Simulation summary

Task: estimate the DFT (r2SCAN) result for aluminum-on-calcium-site plus calcium monovacancy pair in cubic intermetallic Al2Ca [Fd-3m, cubic] (remark: not checked against measurements).
Answer: volume of migration 5.1 Å³, effective attempt frequency ν* from the Vineyard formula 1.6 THz and modulus of the transition state's imaginary vibrational frequency 2.1 THz